According to HSE12s, the (101) surface of PtCu4 (I4/mmm) (10.8 Å film) has a calculated band gap of 0.00 eV.
According to HSE06, the (11-20) face of Cu4Pt3 (R3m) (6.7 Å thin film) has a calculated band gap of 0.00 eV.
According to HSE12, AlGaS4Sr (I222) has a calculated band gap of 4.86 eV.
At the HSE06 level, a film with its surfaces parallel to the (11-20) planes of PbTe (t ≈ 11 Å, outermost Pb atoms replaced with Hg) shows a calculated band gap of 0.67 eV.
According to HSE06, a film with its surfaces parallel to the (110) planes of Fe2RhZr3 (approximately 9 Å thick, {110} in cubic notation, with ruthenium replacing the outermost iron) has a calculated band gap of 0.00 eV.
At the BEEF-vdW level, the (10-10) face of As2IrSc6 (P-62m) (12.6 Å thin film) shows a calculated band gap of 0.00 eV.
At the HSE06 level, a (110) film of Fe4Ir (about 9 Å thick ({310} on the underlying cubic axes), with Mn for the outermost Fe) shows a calculated band gap of 0.00 eV.
According to LDA, Mo4SSe6Te (P1) has a calculated band gap of 0.00 eV.